We ran HSE06 on PtSTe (010) (No. 11) (film 13.6 angstroms in thickness) and found that its density of states N(E) averaged over approximately EF ± 0.2 eV is 0.202 states/eV per atom.
When Rh2Zn4GeSi (11-20) (No. 187) (film 4.1 angstroms in thickness) is calculated with GGA-PBEsol, the density of states N(E) averaged over approximately EF ± 0.2 eV is 0.645 states/eV per atom.
We ran GGA-PBEsol on FeRh3Al2 (101) (No. 123) (film 5.6 angstroms in thickness) and found that its density of states N(E) averaged over approximately EF ± 0.2 eV is 0.604 states/eV per atom, its spin polarization ratio near the Fermi energy is -25.62 % and its largest atomic spin magnetic moment is 3.209 μB.
When Co3AuSn2 (10-10) (No. 164) (film 11.2 angstroms in thickness) is calculated with r2SCAN+rVV10, the density of states N(E) averaged over approximately EF ± 0.2 eV is 0.575 states/eV per atom, the spin polarization ratio near the Fermi energy is -32.39 % and the largest atomic spin magnetic moment is 1.973 μB.
When Ta4Al2CN (11-20) (No. 164) (film 4.5 angstroms in thickness) is calculated with r2SCAN+SOC, the density of states N(E) averaged over approximately EF ± 0.2 eV is 0.439 states/eV per atom.
When AuCu2Zn (Pmmm) is calculated with r²SCAN, the density of states N(E) averaged over approximately EF ± 0.2 eV is 0.264 states/eV per atom and the Fermi velocity averaged over the Fermi surface is 10.41 10⁵ m/s.
When the (001) surface of Te (Pm-3m) (9.7 Å film) is calculated with LDA (remark: doubtful), the density of states N(E) averaged over approximately EF ± 0.2 eV is 0.720 states/eV per atom.
When Ta3Pt4 (110) (No. 139) (film 11.9 angstroms in thickness) is calculated with r²SCAN, the density of states N(E) averaged over approximately EF ± 0.2 eV is 0.489 states/eV per atom.
We ran GGA-PBEsol on Y4PtZn2Al (11-20) (No. 166) (film 9.9 angstroms in thickness) and found that its density of states N(E) averaged over approximately EF ± 0.2 eV is 0.737 states/eV per atom.
We ran N12 on a (11-20) slab of IrRhNi2Al4 (~8 Å slab cut parallel to {110} of the cubic parent structure, with Ga occupying the outermost Al sites) and found that its density of states N(E) averaged over approximately EF ± 0.2 eV is 0.459 states/eV per atom.
When a (110) film of FeCoAl2 (about 8 Å thick, with Ni for the outermost Co) is calculated with GGA-PBEsol, the density of states N(E) averaged over approximately EF ± 0.2 eV is 0.841 states/eV per atom, the spin polarization ratio near the Fermi energy is -37.31 % and the largest atomic spin magnetic moment is 1.936 μB.
We ran r²SCAN on Sc5MoN6 (010) (No. 12) (film 14.0 angstroms in thickness) and found that its density of states N(E) averaged over approximately EF ± 0.2 eV is 0.442 states/eV per atom.
When TaNbWMo (110) (No. 216) (film 6.8 angstroms in thickness) is calculated with GGA-PBEsol, the density of states N(E) averaged over approximately EF ± 0.2 eV is 1.031 states/eV per atom.
When MnFe2Co3 (No. 65) is calculated with HSE06, the density of states N(E) averaged over approximately EF ± 0.2 eV is 0.326 states/eV per atom, the spin polarization ratio near the Fermi energy is -33.75 % and the largest atomic spin magnetic moment is 3.848 μB.
When HfTiN2 (010) (No. 59) (film 8.7 angstroms in thickness) is calculated with r²SCAN, the density of states N(E) averaged over approximately EF ± 0.2 eV is 0.410 states/eV per atom.
When ScRhCuSi2 (I-4m2) is calculated with HSE06, the density of states N(E) averaged over approximately EF ± 0.2 eV is 0.494 states/eV per atom.